Computed values

Within r2SCAN+rVV10, without spin-orbit coupling, averaged at 300 K, over all directions, Y3CoO6 (yttrium cobalt oxide) (R-3) is found to have an average hole effective mass of 13.35 m0.
Within r2SCAN+U, Na3Co(CO3)(PO4) (sodium cobalt carbonophosphate) (P2_1/m) is found to have a max. atomic moment of 2.61 μB, a net magnetization of 0.00 T and an E(lowest non-FM order) − E(FM) of -2 meV per magnetic atom.
Nb2Te (niobium telluride) (P4/nmm) was studied in DFT-r2SCAN, where its volume equals 22.2 Å3/atom.
Within the study of a defect (r2SCAN+rVV10, against HSE06's band edges), Se on Ta's site in Ta2W2O11 (R-3m) is found to have a defect formation energy at mid-gap under the most favorable growth conditions of 2.27 eV and a formation energy of the defect on its preferred site (Fermi level at midgap, most favourable chemical potentials) of 2.27 eV.
NaSc(SO4)2 (C2/m) was studied in r2SCAN+rVV10, where its volume equals 12.7 Å3/atom.
Rb2SiAs2 (Ibam) was studied in DFT-r2SCAN, where its lowest energy change on exchanging the positions of two dissimilar atoms equals 2.50 eV.
Within DFT-r2SCAN, the (21-30) surface of SrZnOS (strontium zinc oxysulfide) (P6_3mc) is found to have a specific surface energy of 0.69 J m⁻².
Within r2SCAN+rVV10, 1T-HfS2 (P-3m1) is found to have a volume of 22.3 Å3/atom.
Pm15SbSe8O48 (P1) was studied in DFT-HSE06 (remark: 4f levels left out), where its calculated bandgap energy equals 3.96 eV.
Within r2SCAN+rVV10, SrLa2WO7 (P21/c) is found to have a net magnetic moment μ of 0.00 μB/atom.
Within r2SCAN+rVV10, CuAu-ordered copper indium telluride is found to have a shear modulus μ of 21 GPa and a Young's modulus of elasticity of 57 GPa. When CuInTe2 (chalcopyrite, I-42d) is measured, the Young's modulus is 64 GPa (ultrasound).
The (10-1) surface of RbSb (rubidium antimonide) (P2_1/c) was studied in r2SCAN+rVV10, where its specific surface energy equals 0.27 J m⁻².
Within r2SCAN+U, Ca8Fe5Al3O20 (calcium iron aluminum oxide) (P1) is found to have a max. atomic moment of 3.93 μB, a net magnetization of 0.00 T and an E(lowest non-FM order) − E(FM) of -122 meV per magnetic atom.
Sr3In2P4 (strontium indium phosphide) (Pnnm) was studied in DFT-HSE06, where its enthalpy of formation equals -0.94 eV per atom.
Neutral V_Tb in TbPtSn intermetallic (P-62m) was studied in DFT-r2SCAN (remark: 4f moments left out), where its change in total supercell magnetisation on introducing a vacancy equals 0.00 μB.
ordered BeGe0.5Si0.5N2 (Pc) was studied in DFT-HSE06, where its net magnetic moment μ equals 0.00 μB/atom.